At the r²SCAN on HSE06 geometries level, Mg on Ga's site next to Mn on Ga's site in wurtzite GaN in P63mc (charge 0, spin 3/2, about Cs symmetry, nucleus: Ga with 4 N at 1.94 to 1.98 Å, 3.17 Å from the atom with the most spin, mean of 2 alike) shows a ⁶⁹Ga quadrupole coupling constant of 8.90 MHz and a Voronoi spin population of the atom of 0.006 electrons.
At the DD-PBE0 on HSE06 geometries level, a silver-on-gallium substitution in monoclinic Ga2O3 (charge +1, spin 1/2, on the Ga site with 6 O at a mean 2.00 Å, about C1 symmetry, nucleus: Ga with 6 O at 1.91 to 2.13 Å, 1.95 Å from the atom with the most spin) shows a ⁶⁹Ga quadrupole coupling constant of 8.39 MHz and a Voronoi spin population of the atom of -0.002 electrons.